{"formula": "the gas-phase dissociation TeCl(NEtMe) → TeCl + NEtMe", "xc": "r2SCAN-D4//ωB97X-D3(BJ)", "remark": "not checked against measurements", "bond dissociation energy at 0 K [eV]": 1.78}
{"formula": "conversion of adsorbed CH₃CH(CH)NC(CH₃)N and adsorbed oxygen into adsorbed CH₃CH(C)NC(CH₃)N and adsorbed OH on Co(0001)", "xc": "RPBE//rev-vdW-DF2", "activation barrier from the separately adsorbed reactants [eV]": 1.41}
{"formula": "clean W(110)", "case": "reaction C3H9Si* + H2O → C3H10Si + OH* at a full inhibitor layer of chlorotrimethylsilane (bound by SiMe3Cl → SiC3H9* + Cl*; 2.0 per nm²), 1.48 nm² cell", "xc": "r2SCAN+rVV10", "remark": "this method missed its lab check on layers' densities and losses", "reaction energy (from the separated reactants to the separated products) [eV]": 0.21}
{"formula": "gaseous Rh(O2CH)3⁺", "case": "doublet, cation of: tris(formato)rhodium", "xc": "ωB97X-D3(BJ)", "Hirshfeld charge on the Rh atom [e]": 0.86, "Hirshfeld charge on each formato ligand [e]": 0.05, "Hirshfeld spin population on the Rh atom": 0.82, "Hirshfeld spin population on each formato ligand": 0.06}
{"formula": "amorphous 2:1:1 indium-gallium-zinc oxide", "case": "O atom (bonded to 1 In and 2 Ga at 1.81 to 2.12 Å), defect-free, quenched sample 1", "xc": "HSE06 on r2SCAN geometries", "remark": "such values missed their lab check; a learned potential made the glass", "quadrupole coupling C_Q of ¹⁷O [MHz]": 5.46}
{"formula": "SiF* dissociation to F* and Si* on the Rh(111) surface", "xc": "harmonic transition-state theory on RPBE//rev-vdW-DF2", "log10 of the forward rate constant in s⁻¹ (200 °C)": -8.9, "log10 of the forward rate constant in s⁻¹ (300 °C)": -5.1, "log10 of the forward rate constant in s⁻¹ (400 °C)": -2.4, "log10 of the backward rate constant in s⁻¹ (300 °C, per site at unit coverages)": 11.9}
{"formula": "zinc-blende SiGe", "sg": "F-43m", "case": "B on Ge's site next to a vacancy of Si, an ordered alloy, charge -1, spin 1, about C3v symmetry, nucleus: B with 3 Si at 2.04 Å, part of the defect, 4.22 Å from the atom with the most spin", "xc": "r2SCAN on HSE06 geometries", "remark": "the ground state is unsure", "quadrupole coupling eQVzz/h of ¹¹B [MHz]": 3.71, "net spin on the atom (in its Voronoi cell) [electrons]": -0.001}
{"formula": "polar o-phase of HfO₂ (Pca2₁)", "case": "(001) film at +1% biaxial strain, uniform polarization reversal through the tetragonal structure", "xc": "r2SCAN+rVV10", "mean travel of the anions relative to the cations [Å]": 0.554, "effective charge of an anion over its travel [e]": -1.91}
{"formula": "reaction Ir(C2H4)2Cp(g) → Ir(s) + 23/4 C(s) + 13/4 CH4(g)", "xc": "RPBE//rev-vdW-DF2", "remark": "this method missed its lab check, putting depositions too far uphill", "electronic reaction energy [eV]": -4.32, "reaction free energy with each gas at 1 bar (200 °C) [eV]": -5.63, "reaction free energy with each gas at 1 bar (300 °C) [eV]": -5.88, "reaction free energy with each gas at 1 bar (400 °C) [eV]": -6.11}
{"formula": "CuAl2", "sg": "I4/mcm", "case": "Mg migration by the vacancy mechanism, on Al's site, paired with a vacancy of Al", "xc": "PBEsol on r2SCAN geometries", "remark": "not checked against measurements; an upper bound; activation energies built on it missed their lab check", "migration barrier (within the (110) plane) [eV]": 1.03, "upper bound on the migration barrier (in all three dimensions) [eV]": 1.49, "top of the highest hop in which the guest moves (above the lowest guest-vacancy pair) [eV]": 0.77}
{"formula": "melt-quenched amorphous InGaZnO₄ (quench rate 270 K/ps)", "case": "O atom (bonded to 2 In, 1 Ga and 1 Zn; to 2 In and 1 Ga without the defect; 4.00 Å from the defect) at interstitial H (charge +1; as a hydroxyl; nearest metals Zn at 2.6 Å, Zn at 2.6 Å, Zn at 2.7 Å, In at 2.9 Å and Ga at 3.1 Å)", "xc": "LAK on r2SCAN geometries", "remark": "such values missed their lab check; a learned potential made the glass", "quadrupole coupling C_Q of ¹⁷O [MHz]": 2.81}
{"formula": "amorphous 3:2:1 indium-gallium-zinc oxide", "case": "O atom (bonded to 3 In and 1 Ga; 2.65 Å from the defect) at interstitial H (charge -1; as H on metal; nearest metals In at 1.9 Å, In at 2.0 Å, Ga at 2.8 Å, Ga at 3.0 Å and In at 3.5 Å)", "xc": "LAK on r2SCAN geometries", "remark": "such values missed their lab check; a learned potential made the glass; the structure isn't a minimum in HSE06; usually not the lowest form at this charge", "quadrupole coupling C_Q of ¹⁷O [MHz]": -1.78}
{"formula": "SiO₂", "sg": "P3₁21, No. 152", "case": "(0001) facet, α-quartz structure, 16.2 Å slab, cut between atomic planes 0.54 Å apart, with O outermost on both sides, reconstructed in a cell of 4.91 × 8.51 Å, for the O atom 2.30 Å below the outermost atom", "xc": "DFT-r2SCAN", "remark": "may depend on the slab's thickness; the slab may have begun to change phase, so it may depend on the thickness", "Bader charge [e]": -1.64, "shortest O-Si distance [Å]": 1.629}
{"formula": "GaCl₃ on clean α-Al₂O₃(0001)", "case": "coverage 0.73 per nm², intact", "xc": "HSE06-D3//r2SCAN+rVV10", "remark": "not checked against measurements; counts from the monomer, though the vapour can be largely dimers", "adsorption energy (negative if bound) [eV]": -4.74}
{"formula": "HF on TiN(111) with the next N layer replaced by a full layer of O", "case": "coverage 1.08 per nm², intact", "xc": "r2SCAN+rVV10", "remark": "an idealized termination", "deformation energy of the surface [eV]": 0.02, "deformation energy of the adsorbate [eV]": 0.01, "interaction energy of the deformed adsorbate and surface [eV]": -0.25, "nonlocal dispersion term of the adsorption energy [eV]": -0.06, "zero-point energy change on adsorption [eV]": 0.06, "highest harmonic wavenumber of the adsorbate [cm-1]": 3779}
{"formula": "wurtzite CdS", "sg": "P6₃mc, No. 186", "case": "Sb on the Cd site (Sb_Cd)", "xc": "DFT-HSE06", "remark": "a further charge may be stable; a charge may not be stable", "highest stable charge [e]": 3}
{"formula": "Σ5 (210)[001] symmetric tilt grain boundary in diamond-cubic C", "xc": "DFT-r2SCAN", "shortest C-C distance [Å]": 1.49}
{"formula": "rutile-structured TiO₂", "case": "(111) film at +3% biaxial strain, space group Cc, the ideal rutile cell's axes a ≤ b", "xc": "DFT-PBEsol", "remark": "the same calculation in r2SCAN+rVV10 missed its lab check; functionals disagree on how polar it is; the cell is polar, so this may be a frozen ferroelectric's response; r2SCAN+rVV10 missed a lab check of how strain shifts anatase's soft mode; undoped rutile TiO2 comes out much too soft", "soft-mode frequency along a [cm-1]": 105, "soft-mode frequency along b [cm-1]": 105, "soft-mode frequency along c [cm-1]": 78, "soft-mode share of the ionic permittivity along a": 0.20, "soft-mode share of the ionic permittivity along b": 0.20, "soft-mode share of the ionic permittivity along c": 0.52}
{"formula": "gas-phase dissociation NEtMe2⁺ → (CH3)2NCHCH3 + H⁺", "case": "parent molecule: ethyldimethylamine", "xc": "ωB97M-V//ωB97X-D3(BJ)", "remark": "not checked against measurements", "dissociation energy at 0 K [eV]": 9.69}
{"formula": "MoOCl₃ adsorbed on the Mo(110) surface precovered with 5.3 × 10^14 O atoms/cm²", "case": "1.12 nm² cell", "xc": "rev-vdW-DF2", "remark": "this method missed its lab check on clean surfaces; it may split as it lands", "adsorption energy (negative if bound) [eV]": -4.33}
{"formula": "Al at the Cu(111)/TaN(0001) coincidence interface with N-terminated WC-type TaN", "case": "substituting for Cu 0.8 Å from the interface plane, one solute atom per 0.66 nm², matched at 4:3 surface cells, rotated by 30°, TaN strained by -0.6% and -0.6%", "xc": "DFT-r2SCAN", "remark": "not checked against measurements; an idealized interface, with no sites tried inside the TaN", "segregation energy from a substitutional site in bulk Cu (negative if bound) [eV]": -0.68}
{"formula": "wurtzite GaN co-doped with Mg (33.3% of cation sites) and Ta (16.7% of cation sites)", "case": "stress-free, one quasi-random Ga24Mg16Ta8N48 cell, uniform polarization reversal through the layered hexagonal structure", "xc": "DFT-r2SCAN", "remark": "the same calculation in r2SCAN+rVV10 missed its lab check; real films switch at far lower fields", "intrinsic coercive field from the path's steepest slope (forward) [MV/cm]": 13.6, "intrinsic coercive field from the path's steepest slope (backward) [MV/cm]": 16.3}
{"formula": "hafnon (HfSiO₄)", "case": "Si vacancy (V_Si), charge -2, spin 1, about C2 symmetry, nucleus: O with 2 Hf at 2.05 to 2.13 Å and 1 O at 2.22 Å, with the most spin, mean of 2 alike", "xc": "DFT-HSE06", "remark": "this charge is never the stable one", "net p spin on the atom (in its PAW sphere) [electrons]": 0.706}
{"formula": "Ti(OiPr)4 adsorbed on bare Ru(0001)", "case": "coverage 0.63 per nm², intact", "xc": "r2SCAN+rVV10", "net Bader charge on the adsorbate [e]": -0.14, "work function change on adsorption [eV]": -1.70}